{"formula": "ordered In0.75Al0.25As", "sg": "I-42m, #121", "xc": "r²SCAN+rVV10", "bulk elastic modulus [GPa]": 64}